Hf3Ru2 (P4/mmm) was studied in r2SCAN meta-GGA, where its ρλ along the worst axis equals 37.6 ×10⁻¹⁶ Ω m².

Ca3Pd2Ge3 (Cmcm) was studied in r2SCAN meta-GGA, where its ρλ along the worst axis equals 28.1 ×10⁻¹⁶ Ω m².

Within r2SCAN meta-GGA, Mn2AgZn9 (P4/mmm) is found to have a ρλ along the worst axis of 20.4 ×10⁻¹⁶ Ω m².

Zr4In3 (P6/mmm) was studied in r2SCAN meta-GGA, where its ρλ along the worst axis equals 30.9 ×10⁻¹⁶ Ω m².

Within r2SCAN meta-GGA, La5SnGe2 (I4/mcm) is found to have a ρλ along the worst axis of 54.8 ×10⁻¹⁶ Ω m² and a spin polarization of the current of 33 %.

Y4ZrCu5 (P4/mmm) was studied in r2SCAN meta-GGA, where its ρλ along the worst axis equals 23.4 ×10⁻¹⁶ Ω m² and its spin polarization of the current equals -24 %.

Within r2SCAN meta-GGA, LaRh2SnSb (P4/nmm) is found to have a ρλ along the worst axis of 48.8 ×10⁻¹⁶ Ω m².

Within r2SCAN meta-GGA, La2MgCu4Ga3 (P-4m2) is found to have a ρλ along the worst axis of 23.2 ×10⁻¹⁶ Ω m².

Within r2SCAN meta-GGA, Y8P3NSe4 (R-3m) is found to have a ρλ along the worst axis of 41.6 ×10⁻¹⁶ Ω m².

Within r2SCAN meta-GGA, TiNb2AlB8 (P6/mmm) is found to have a ρλ along the worst axis of 14.8 ×10⁻¹⁶ Ω m².

Within r2SCAN meta-GGA, ZrWRh6 (P4/mmm) is found to have a ρλ along the worst axis of 10.1 ×10⁻¹⁶ Ω m².

Within r2SCAN meta-GGA, Hf4AuC2Bi (P-6m2) is found to have a ρλ along the worst axis of 18.8 ×10⁻¹⁶ Ω m².

Within r2SCAN meta-GGA, ScZr3Rh4 (Pmmm) is found to have a ρλ along the worst axis of 9.98 ×10⁻¹⁶ Ω m².

Within r2SCAN meta-GGA, Y2MgRu2 (C2/c) is found to have a ρλ along the worst axis of 48.3 ×10⁻¹⁶ Ω m² and a spin polarization of the current of 8 %.

Mn3Ru (Immm) was studied in r2SCAN meta-GGA, where its ρλ along the worst axis equals 45.9 ×10⁻¹⁶ Ω m².

Ta3Mo8 (C2/m) was studied in r2SCAN meta-GGA, where its ρλ along the worst axis equals 10.0 ×10⁻¹⁶ Ω m².

U5Re3C8 (P4/mbm) was studied in r2SCAN meta-GGA, where its ρλ along the worst axis equals 37.6 ×10⁻¹⁶ Ω m² and its spin polarization of the current equals 23 %.

Within r2SCAN meta-GGA, Sr3Al2VO9 (P-3m1) is found to have a ρλ along the worst axis of 503 ×10⁻¹⁶ Ω m².

Within r2SCAN+rVV10, Cu2Te2Se5 (C2/m) is found to have a ρλ along the worst axis of 218 ×10⁻¹⁶ Ω m².

Within r2SCAN meta-GGA, Hf6RhAs2 (P-62m) is found to have a ρλ along the worst axis of 40.9 ×10⁻¹⁶ Ω m².

Within r2SCAN meta-GGA, TiCrAg (P4/nmm) is found to have a ρλ along the worst axis of 60.1 ×10⁻¹⁶ Ω m².

Within r2SCAN meta-GGA, La2ScZn3Ga4 (P-4m2) is found to have a ρλ along the worst axis of 126 ×10⁻¹⁶ Ω m².

Within r2SCAN meta-GGA, La12YAl3 (P4/mmm) is found to have a ρλ along the worst axis of 23.7 ×10⁻¹⁶ Ω m².

BaMgAgAl2 (Imm2) was studied in r2SCAN meta-GGA, where its ρλ along the worst axis equals 19.0 ×10⁻¹⁶ Ω m² and its spin polarization of the current equals 11 %.